Relaxed structures from a DFT study of the aqueous cleavage of the Si-Ge bond of SiH2-Ge on an edge of a ten-atom cage cut from silicon and capped with H, as on a (100) face, with Si elsewhere (a cluster model of SiGe) by HF2⁻; 3 further explicit waters

They can include metastable forms and fragments. Learned potentials proposed many of the starting structures.

The reactants' complex (2 F, 1 Ge, 23 H, 3 O and 9 Si atoms, charge -1, singlet), relaxed in B3LYP-D4 in a continuum of water:
38
pbc="F F F"
Si -3.253 2.696 -0.23
Si -3.088 1.671 1.877
Si -3.337 -0.648 1.61
Si -1.667 -1.496 0.193
Si -1.814 -0.441 -1.898
Si -1.584 1.884 -1.668
Si 0.519 2.376 -0.756
Ge 0.727 1.296 1.371
Si -0.988 2.144 2.814
Si 0.426 -1.069 1.159
F 2.833 -4.326 -0.414
F 1.703 -3.396 -2.168
O 4.048 -0.084 -0.524
O 2.41 -0.881 -2.571
O 4.508 -2.529 0.791
H -4.595 2.418 -0.813
H -3.117 4.172 -0.086
H -4.169 2.188 2.766
H -3.255 -1.32 2.938
H -4.682 -0.938 1.038
H -1.862 -2.966 0.023
H -0.747 -0.958 -2.8
H -3.13 -0.753 -2.524
H -1.724 2.532 -3.006
H 1.597 1.923 -1.677
H 0.661 3.848 -0.578
H 2.122 1.595 1.973
H -0.83 3.615 2.985
H -0.878 1.513 4.158
H 0.486 -1.689 2.512
H 1.507 -1.659 0.334
H 2.274 -3.874 -1.271
H 3.409 -0.325 -1.241
H 3.55 0.496 0.073
H 2.111 -1.814 -2.423
H 1.596 -0.366 -2.668
H 3.896 -3.164 0.36
H 4.338 -1.672 0.341

The products' complex (2 F, 1 Ge, 23 H, 3 O and 9 Si atoms, charge -1, singlet), relaxed in B3LYP-D4 in a continuum of water:
38
pbc="F F F"
Si 2.767 2.476 1.598
Si 0.425 2.593 1.701
Si -0.435 2.427 -0.476
Si 0.119 0.374 -1.463
Si 2.459 0.27 -1.531
Si 3.429 0.457 0.6
Si 2.811 -1.296 2.032
Ge 0.481 -1.298 2.593
Si -0.372 0.885 3.101
Si -0.875 0.202 -3.595
F -2.132 -0.976 -2.881
F 0.286 1.318 -4.282
O -1.549 -3.393 -1.675
O -3.121 -2.779 0.608
O -3.507 -0.363 -0.647
H 3.289 3.627 0.807
H 3.347 2.576 2.968
H 0.029 3.901 2.308
H -1.913 2.618 -0.438
H 0.129 3.542 -1.29
H -0.341 -0.677 -0.517
H 2.987 1.384 -2.369
H 2.916 -1.003 -2.16
H 4.918 0.444 0.473
H 3.586 -1.154 3.298
H 3.176 -2.611 1.435
H 0.284 -2.191 3.843
H 0.041 1.208 4.497
H -1.861 0.851 3.078
H -2.015 1.085 -3.954
H -0.486 -0.883 -4.535
H -4.419 -0.133 -0.877
H -3.344 -1.899 0.214
H -1.702 -2.555 -2.157
H -0.328 -1.936 1.449
H -3.954 -3.273 0.601
H -2.064 -3.277 -0.848
H -3.061 -0.542 -1.507

An intermediate (2 F, 1 Ge, 23 H, 3 O and 9 Si atoms, charge -1, singlet), relaxed in B3LYP-D4 in a continuum of water:
38
pbc="F F F"
Si -2.025 -2.653 2.483
Si -1.492 -3.239 0.273
Si -1.741 -1.351 -1.094
Si -0.454 0.482 -0.381
Si -0.921 0.926 1.879
Si -0.597 -0.952 3.245
Si 1.63 -1.64 3.014
Ge 2.071 -1.927 0.667
Si 0.759 -3.868 0.133
Si 1.859 0.209 -0.709
F -1.209 1.061 -4.523
F 1.918 1.826 -1.701
O -0.799 4.612 -2.044
O 1.23 4.036 -0.281
O 0.336 2.717 -3.657
H -3.444 -2.2 2.56
H -1.9 -3.85 3.363
H -2.421 -4.315 -0.189
H -1.373 -1.706 -2.495
H -3.172 -0.927 -1.118
H -0.982 1.659 -1.133
H -0.056 2.051 2.344
H -2.333 1.393 1.998
H -0.95 -0.612 4.657
H 2.504 -0.578 3.598
H 1.854 -2.864 3.841
H 3.547 -2.462 0.643
H 1.013 -5.04 1.024
H 1.021 -4.338 -1.26
H 2.821 0.855 0.225
H 2.369 -0.486 -1.92
H 0.946 2.317 -2.991
H -0.143 4.457 -1.32
H -1.643 4.291 -1.69
H 0.949 3.725 0.593
H 1.543 3.228 -0.747
H -0.147 3.417 -3.145
H -0.569 1.748 -4.143

An intermediate (2 F, 1 Ge, 23 H, 3 O and 9 Si atoms, charge -1, singlet), relaxed in B3LYP-D4 in a continuum of water:
38
pbc="F F F"
Si 0.384 -1.796 -3.844
Si -1.191 -1.836 -2.108
Si -2.139 0.308 -2.085
Si -0.567 1.99 -1.62
Si 1.426 1.77 -2.847
Si 2.18 -0.424 -3.223
Si 3.09 -1.264 -1.233
Ge 1.66 -0.881 0.696
Si -0.166 -2.307 -0.048
Si -0.251 2.072 0.704
F -1.209 3.339 1.203
F 0.253 1.979 4.267
O 0.881 -0.322 3.963
O -1.639 -1.258 3.706
O -2.44 1.376 3.927
H 0.893 -3.171 -4.121
H -0.256 -1.313 -5.103
H -2.279 -2.803 -2.462
H -3.233 0.397 -1.074
H -2.758 0.585 -3.414
H -1.192 3.292 -2.016
H 2.492 2.55 -2.152
H 1.206 2.439 -4.164
H 3.152 -0.359 -4.36
H 4.427 -0.609 -1.064
H 3.404 -2.713 -1.445
H 1.02 0.436 0.009
H 0.26 -3.742 -0.103
H -1.29 -2.301 0.948
H 1.088 2.48 1.181
H -0.821 0.933 1.45
H -0.009 -0.766 3.877
H 1.311 -0.47 3.083
H -2.932 1.569 4.739
H -1.742 -1.549 2.786
H 0.564 1.002 4.117
H -1.538 1.725 4.087
H -2.042 -0.357 3.743
